r2SCAN with HSE06's shift run on glassy Si0.08As0.27Te0.4Se0.25 (remark: a learned potential made the glass) finished: refractive index at 1550 nm = 3.528
r2SCAN+rVV10 run on glassy silicon aluminum oxynitride (Al/(Si+Al) = 0.14, N/(N+O) = 0.6) (remark: a learned potential made the glass) finished: density = 2.784 g/cm³, Young's modulus = 176 GPa, mean coordination of the cations = 4.00, mean bond length = 1.724 Å, formation energy = -1.75 eV/atom